Simulation summary

DFT-r2SCAN gives tetragonal Pt4La2P3 (I-4m2) an ε_2 at 0.5 eV excluding the intraband (Drude) term of 12, an ε_2 at 0.75 eV excluding the intraband (Drude) term of 19, an ε_2 at 1 eV excluding the intraband (Drude) term of 16, an ε_2 at 1.25 eV excluding the intraband (Drude) term of 24, an ε_2 at 1.5 eV excluding the intraband (Drude) term of 18 and an ε_2 at 2 eV excluding the intraband (Drude) term of 14.

DFT-r2SCAN predicts that hexagonal RuMnGe (P-62m) has an ε_2 at 0.5 eV excluding the intraband (Drude) term of 15, an ε_2 at 0.75 eV excluding the intraband (Drude) term of 14, an ε_2 at 1 eV excluding the intraband (Drude) term of 13, an ε_2 at 1.25 eV excluding the intraband (Drude) term of 17, an ε_2 at 1.5 eV excluding the intraband (Drude) term of 19 and an ε_2 at 2 eV excluding the intraband (Drude) term of 21.

DFT-r2SCAN predicts that orthorhombic SnGaInLa (Pmmm) has an ε_2 at 0.5 eV excluding the intraband (Drude) term of 83, an ε_2 at 0.75 eV excluding the intraband (Drude) term of 50, an ε_2 at 1 eV excluding the intraband (Drude) term of 40, an ε_2 at 1.25 eV excluding the intraband (Drude) term of 40, an ε_2 at 1.5 eV excluding the intraband (Drude) term of 36 and an ε_2 at 2 eV excluding the intraband (Drude) term of 22.

DFT-r2SCAN predicts that rhombohedral In12Ag6Ba (R-3m) has an ε_2 at 0.5 eV excluding the intraband (Drude) term of 164, an ε_2 at 0.75 eV excluding the intraband (Drude) term of 116, an ε_2 at 1 eV excluding the intraband (Drude) term of 71, an ε_2 at 1.25 eV excluding the intraband (Drude) term of 45, an ε_2 at 1.5 eV excluding the intraband (Drude) term of 32 and an ε_2 at 2 eV excluding the intraband (Drude) term of 15.

r2SCAN+rVV10 predicts that tetragonal BiBa7Sb2O2 (I4/mmm) has an ε_2 at 0.5 eV excluding the intraband (Drude) term of 13, an ε_2 at 0.75 eV excluding the intraband (Drude) term of 4.8, an ε_2 at 1 eV excluding the intraband (Drude) term of 1.7, an ε_2 at 1.25 eV excluding the intraband (Drude) term of 0.93, an ε_2 at 1.5 eV excluding the intraband (Drude) term of 0.91 and an ε_2 at 2 eV excluding the intraband (Drude) term of 3.6.

DFT-r2SCAN gives cubic ZnPtScY (F-43m) an ε_2 at 3 eV excluding the intraband (Drude) term of 5.4 and an ε_2 at 5 eV excluding the intraband (Drude) term of 11.

DFT-r2SCAN predicts that orthorhombic Ga6Ag2Sr (Immm) has an ε_2 at 0.5 eV excluding the intraband (Drude) term of 35, an ε_2 at 0.75 eV excluding the intraband (Drude) term of 32, an ε_2 at 1 eV excluding the intraband (Drude) term of 28, an ε_2 at 1.25 eV excluding the intraband (Drude) term of 23, an ε_2 at 1.5 eV excluding the intraband (Drude) term of 25 and an ε_2 at 2 eV excluding the intraband (Drude) term of 31.

DFT-r2SCAN gives tetragonal ZnAg8 (I4/mmm) an ε_2 at 3 eV excluding the intraband (Drude) term of 0.45 and an ε_2 at 5 eV excluding the intraband (Drude) term of 3.7.

DFT-r2SCAN predicts that cubic Cu3Li4RbF12 (Im-3) has an ε_2 at 0.5 eV excluding the intraband (Drude) term of 0.00, an ε_2 at 0.75 eV excluding the intraband (Drude) term of 0.00, an ε_2 at 1 eV excluding the intraband (Drude) term of 0.15, an ε_2 at 1.25 eV excluding the intraband (Drude) term of 0.16, an ε_2 at 1.5 eV excluding the intraband (Drude) term of 0.08 and an ε_2 at 2 eV excluding the intraband (Drude) term of 0.07.

DFT-r2SCAN gives orthorhombic NbScB4 (Immm) an ε_2 at 0.5 eV excluding the intraband (Drude) term of 38, an ε_2 at 0.75 eV excluding the intraband (Drude) term of 43, an ε_2 at 1 eV excluding the intraband (Drude) term of 45, an ε_2 at 1.25 eV excluding the intraband (Drude) term of 31, an ε_2 at 1.5 eV excluding the intraband (Drude) term of 25 and an ε_2 at 2 eV excluding the intraband (Drude) term of 19.

DFT-r2SCAN gives rhombohedral Ga2Ag15Ba2 (R-3m) an ε_2 at 0.5 eV excluding the intraband (Drude) term of 127, an ε_2 at 0.75 eV excluding the intraband (Drude) term of 72, an ε_2 at 1 eV excluding the intraband (Drude) term of 45, an ε_2 at 1.25 eV excluding the intraband (Drude) term of 26, an ε_2 at 1.5 eV excluding the intraband (Drude) term of 17 and an ε_2 at 2 eV excluding the intraband (Drude) term of 10.

DFT-r2SCAN predicts that orthorhombic YLa4C10 (Fmmm) has an ε_2 at 0.5 eV excluding the intraband (Drude) term of 15, an ε_2 at 0.75 eV excluding the intraband (Drude) term of 4.3, an ε_2 at 1 eV excluding the intraband (Drude) term of 1.8, an ε_2 at 1.25 eV excluding the intraband (Drude) term of 1.1, an ε_2 at 1.5 eV excluding the intraband (Drude) term of 0.80 and an ε_2 at 2 eV excluding the intraband (Drude) term of 0.44.

DFT-r2SCAN gives rhombohedral Y4N3S (R-3m) an ε_2 at 0.5 eV excluding the intraband (Drude) term of 18, an ε_2 at 0.75 eV excluding the intraband (Drude) term of 24, an ε_2 at 1 eV excluding the intraband (Drude) term of 7.7, an ε_2 at 1.25 eV excluding the intraband (Drude) term of 4.0, an ε_2 at 1.5 eV excluding the intraband (Drude) term of 1.8 and an ε_2 at 2 eV excluding the intraband (Drude) term of 0.22.

DFT-r2SCAN gives ScMnCoGe2 (I-4m2) an ε_2 at 3 eV excluding the intraband (Drude) term of 12 and an ε_2 at 5 eV excluding the intraband (Drude) term of 8.8.

DFT-r2SCAN gives tetragonal MgScSb (P4/nmm) an ε_2 at 0.5 eV excluding the intraband (Drude) term of 8.9, an ε_2 at 0.75 eV excluding the intraband (Drude) term of 8.5, an ε_2 at 1 eV excluding the intraband (Drude) term of 5.5, an ε_2 at 1.25 eV excluding the intraband (Drude) term of 6.8, an ε_2 at 1.5 eV excluding the intraband (Drude) term of 7.1 and an ε_2 at 2 eV excluding the intraband (Drude) term of 12.

DFT-r2SCAN predicts that hexagonal Zn3PdSc3Ge2 (P-62m) has an ε_2 at 3 eV excluding the intraband (Drude) term of 18 and an ε_2 at 5 eV excluding the intraband (Drude) term of 9.2.